Simulation summary

At the the study of doping limits (r2SCAN+rVV10, against HSE06's band edges) level, the platinum tin oxide PtSn$_{2}$O$_{6}$ (space group #136) shows a p-type doping limit above the VBM of -0.30 eV and an n-type doping limit below the CBM of -0.40 eV.

According to the study of doping limits (r2SCAN+rVV10, against HSE06's band edges), the thallium chloride TlCl (space group #62) has a p-type doping limit above the VBM of -0.02 eV and an n-type doping limit below the CBM of 0.46 eV.

According to the study of doping limits (r2SCAN+rVV10, against HSE06's band edges), LiAlSi2P4 (space group I-4) has a p-type doping limit above the VBM of 0.94 eV, an n-type doping limit below the CBM of -0.06 eV and a lesser of the p-type doping limit above E$_{V}$ and the n-type doping limit below E$_{C}$ of -0.06 eV.

According to the study of doping limits (r2SCAN+rVV10, against HSE06's band edges), the rubidium platinum selenide Rb$_{2}$PtSe$_{2}$ (space group #71) has a p-type doping limit above the VBM of -1.69 eV, an n-type doping limit below the CBM of 0.10 eV and a larger of the doping-limit offsets E$_{C}$ − E$_{lim}$(n) and E$_{lim}$(p) − E$_{V}$ of 0.10 eV.

According to the study of doping limits (r2SCAN, against HSE06's band edges), Mg$_{2}$BeGa$_{4}$Al$_{2}$Te$_{12}$ (space group #5) has a p-type doping limit above the VBM of 0.80 eV, an n-type doping limit below the CBM of 0.73 eV and a lesser of the p-type doping limit above E$_{V}$ and the n-type doping limit below E$_{C}$ of 0.73 eV.

According to the study of doping limits (r2SCAN, against HSE06's band edges), Mg3BeGa8Te16 (space group P-4) has a p-type doping limit above the VBM of 0.83 eV, an n-type doping limit below the CBM of 0.73 eV and a lesser of the p-type doping limit above E$_{V}$ and the n-type doping limit below E$_{C}$ of 0.73 eV.

At the the study of doping limits (r2SCAN, against HSE06's band edges) level, La$_{3}$SbS$_{6}$ (space group #173) shows a p-type doping limit above the VBM of 1.00 eV, an n-type doping limit below the CBM of 0.44 eV and a lesser of the p-type doping limit above E$_{V}$ and the n-type doping limit below E$_{C}$ of 0.44 eV.

According to the study of doping limits (r2SCAN, against HSE06's band edges), WZ GaAs has a p-type doping limit above the VBM of -0.99 eV and an n-type doping limit below the CBM of -0.25 eV.

At the the study of doping limits (r2SCAN+rVV10, against HSE06's band edges) level, ordered In$_{0.875}$Al$_{0.125}$As (space group #156) shows a p-type doping limit above the VBM of -0.66 eV and an n-type doping limit below the CBM of -0.90 eV.

At the the study of doping limits (r2SCAN+rVV10, against HSE06's band edges) level, ordered NaTa$_{0.5}$Nb$_{0.5}$Te$_{2}$ (space group #187) shows a p-type doping limit above the VBM of -1.26 eV and an n-type doping limit below the CBM of 1.01 eV.

At the the study of doping limits (r2SCAN+rVV10, against HSE06's band edges) level, In6AlAs7 (space group R3) shows a p-type doping limit above the VBM of -0.43 eV and an n-type doping limit below the CBM of -0.97 eV.

According to the study of doping limits (r2SCAN, against HSE06's band edges), the rubidium tin phosphide Rb$_{2}$SnP$_{2}$ (space group #72) has a p-type doping limit above the VBM of 0.18 eV and an n-type doping limit below the CBM of -0.04 eV.